Crystal	System	Method	Electron work function [eV]
intermetallic TiGa3	thin film exposing the (100) face, approx. thickness 8 Å, Si instead of the outermost Ga	PBEsol	4.48